Simulation summary

Compound & Symmetry & System & Functional & Result \\
\hline
monoclinic ZrSiP$_{2}$ & Pm & - & GGA-PBEsol & wavenumber of the lowest-lying optical phonon at the Brillouin zone centre (negative if imaginary) 138.0 cm⁻¹ \\
SnZrS2Te2 & Cm & - & rev-vdW-DF2 & wavenumber of the lowest-lying optical phonon at the Brillouin zone centre (negative if imaginary) 30.62 cm⁻¹ \\
orthorhombic NiPtRuTa & Pmmm & - & GGA-PBEsol & wavenumber of the lowest-lying optical phonon at the Brillouin zone centre (negative if imaginary) 107.0 cm⁻¹; electron-phonon coupling constant λ 0.269; electron mean free path at 300 K 7.494 nm \\
rhombohedral Co$_{3}$La$_{2}$Ge & R$\bar{3}$m & - & HSE & wavenumber of the lowest-lying optical phonon at the Brillouin zone centre (negative if imaginary) 78.30 cm⁻¹ \\
orthorhombic LiK$_{3}$O$_{2}$ & Ibam & - & r²SCAN & wavenumber of the lowest-lying optical phonon at the Brillouin zone centre (negative if imaginary) 43.32 cm⁻¹ \\
trigonal MnCd$_{2}$I$_{6}$ & P$\bar{3}$1m & - & rVV10 & wavenumber of the lowest-lying optical phonon at the Brillouin zone centre (negative if imaginary) 30.85 cm⁻¹ \\
monoclinic SrBaH$_{3}$I & C2/m & - & r²SCAN & wavenumber of the lowest-lying optical phonon at the Brillouin zone centre (negative if imaginary) 54.57 cm⁻¹; average electronic part of the relative permittivity 4.192; zero-frequency electronic refractive index (directional average) 2.047 \\
ScRhCu2 & P4/mmm & - & HSE & wavenumber of the lowest-lying optical phonon at the Brillouin zone centre (negative if imaginary) 149.1 cm⁻¹ \\
orthorhombic GeS$_{2}$ & Fdd2 & -1.6% [010] uniaxial strain & GGA-PBEsol & wavenumber of the lowest-lying optical phonon at the Brillouin zone centre (negative if imaginary) 28.33 cm⁻¹ \\
cubic Sc$_{4}$PSe$_{3}$ & Pm$\bar{3}$m & +2% equibiaxial strain in (111) & r²SCAN & wavenumber of the lowest-lying optical phonon at the Brillouin zone centre (negative if imaginary) 81.30 cm⁻¹ \\
AgCd2AlTe4 & I-42m & at 1.5 GPa & HSEsol & wavenumber of the lowest-lying optical phonon at the Brillouin zone centre (negative if imaginary) 31.98 cm⁻¹ \\
cubic IrPtTiMg & F$\bar{4}$3m & - & HSE12s & wavenumber of the lowest-lying optical phonon at the Brillouin zone centre (negative if imaginary) 113.2 cm⁻¹ \\